{"formula": "silicon monovacancy near the interface of Si₄O₅N₂ with the (001) face of silicon", "case": "0.6 Å into Si from interface 2, site bonded to 2 O and 2 Si", "xc": "HSE06 hybrid DFT", "remark": "one site in one model; shallow levels aren't counted; a nearby site is lower; a lower state of another sort isn't counted; the defect moves or rebonds away from this site; includes a wider rearrangement of the stack; probably a metastable form", "stable charge state at the Si CBM [e]": -2}